Computed values

r2SCAN+U gives EuNi4Cu (P-6m2) an E(trivalent) − E(divalent) of -0.12 eV per ion and a (V_divalent − V_trivalent)/V_divalent of 2.8 %.

evGW0 predicts that rhombohedral Bi2Se3 (R-3m) has a calculated band-gap energy of 0.8 eV. When it is measured, the band gap is 0.3 eV (rhombohedral, single crystal).